Simulation summary

Within HSE06, Co substituting for Hf in ordered Hf₀.₅Zr₀.₅O₂ (Pc) (polar orthorhombic phase, Hf and Zr in alternate (001) planes, charge -2, spin 3/2, about C1 symmetry, nucleus: Co with 6 O at 2.08 to 2.28 Å, part of the defect and with the most spin) (remark: transition-metal guests' couplings missed their lab check; the orbital term is left out, and may be large) is found to have a ⁵⁹Co HFC principal value Aii of least magnitude of -150 MHz, a cobalt-59 hyperfine coupling tensor eigenvalue with the second-largest absolute value of -167 MHz, a ⁵⁹Co A-tensor principal component (largest in magnitude) of -186 MHz and a cobalt-59 Fermi contact coupling due to core polarisation of -238 MHz.